{"formula": "AlScMgO4(11-23) surface", "sg": "R3m", "xc": "r2SCAN+rVV10", "surface energy γ [J/m2]": 1.87}
{"formula": "NaLi2Pb3", "sg": "P6/mmm", "case": "(20-21) surface", "xc": "r2SCAN", "remark": "perhaps lowered by a distortion", "surface energy γ [J/m2]": 0.35}
{"formula": "YLiSiO4(11-2) surface", "sg": "P21/c", "xc": "r2SCAN", "surface energy γ [J/m2]": 1.19}
{"formula": "ZnSr2SbP(11-21) surface", "sg": "P-6m2", "xc": "r2SCAN", "surface energy γ [J/m2]": 0.21}
{"formula": "half-Heusler SnPdTi(111) surface", "sg": "F-43m", "xc": "r2SCAN", "surface energy γ [J/m2]": 1.63}
{"formula": "α-V2Mg2O7(10-1) surface", "xc": "r2SCAN", "surface energy γ [J/m2]": 0.70}
{"formula": "SrPtO3", "sg": "Cmcm", "case": "(011) surface", "xc": "r2SCAN", "surface energy γ [J/m2]": 1.48}
{"formula": "Zr12Tl3Sn", "sg": "Im-3m", "case": "(411) surface", "xc": "r2SCAN", "surface energy γ [J/m2]": 1.75}
{"formula": "Sc2HgO4(111) surface", "sg": "C2/m", "xc": "r2SCAN", "surface energy γ [J/m2]": 0.78}
{"formula": "CdIn5O8", "sg": "F-43m", "case": "(211) surface", "xc": "r2SCAN", "surface energy γ [J/m2]": 0.96}
{"formula": "Cu2BaS2(101) surface", "sg": "I41/amd", "xc": "r2SCAN", "surface energy γ [J/m2]": 0.45}
{"formula": "CoPrGe3(100) surface", "sg": "I4mm", "case": "treated as non-magnetic", "xc": "r2SCAN", "surface energy γ [J/m2]": 1.03}
{"formula": "LiAsF6·3H2O(10-10) surface", "sg": "P63mc", "xc": "r2SCAN+rVV10", "surface energy γ [J/m2]": 0.23}
{"formula": "PdBi2O4(112) surface", "sg": "P4/ncc", "xc": "r2SCAN", "surface energy γ [J/m2]": 0.62}
{"formula": "MgHgSn2As4", "sg": "I-4", "case": "(114) surface", "xc": "r2SCAN+rVV10", "remark": "perhaps lowered by a distortion", "surface energy γ [J/m2]": 0.72}
{"formula": "GaNi3Ta2(11-21) surface", "sg": "P63/mmc", "xc": "r2SCAN", "surface energy γ [J/m2]": 2.55}